* ordered K0.2Na0.8Cl (space group #166): PET-MAD-S 1.6 (machine-learned potential) (remark: without LO-TO splitting) highest phonon wavenumber at q = 0 (without LO–TO splitting) 248 cm⁻¹
* TaNiSi (space group #216): MACE-MPA-0 (machine-learned potential) (remark: without LO-TO splitting) highest phonon wavenumber at q = 0 (without LO–TO splitting) 308 cm⁻¹
* Na2CuNbS4 (space group I-42m): r²SCAN (remark: without LO-TO splitting) highest phonon wavenumber at q = 0 (without LO–TO splitting) 412 cm⁻¹
* VPbO2 (space group #166), +2% strain along the [11-20] axis, no transverse cell relaxation: SevenNet-l3i5 (machine-learned potential) (remark: without LO-TO splitting) highest phonon wavenumber at q = 0 (without LO–TO splitting) 471 cm⁻¹